DFT results

| crystal | space group | case | method | remark | result |
|---|---|---|---|---|---|
| CeAg₂HgCl₈ | P2/m | - | r2SCAN+rVV10 | - | electric field gradient asymmetry η at the silver nucleus 0.33; Vzz(Hg) -33.5 ×10²¹ V/m²; electric field gradient asymmetry η at the mercury nucleus 0.25; absolute value of the nuclear quadrupole coupling constant of mercury 313 MHz; highest nuclear quadrupole resonance frequency of mercury 158 MHz |
| ErPO₄ | I4₁/amd | zirconium dopant on an erbium site | hybrid DFT (HSE06) | 4f levels left out | acceptor level (0/-) below Ec 0.63 eV |
| MoCr₂PtN | P4/mmm | - | r2SCAN+SOC | - | chromium orbital moment m_orb for S ∥ a 0.016 Bohr magnetons |
| SrIrIn₄ | Cmcm | - | DFT (r2SCAN) | - | Vzz(Ir) 5.93 ×10²¹ V/m²; electric field gradient asymmetry η at the iridium nucleus 0.92 |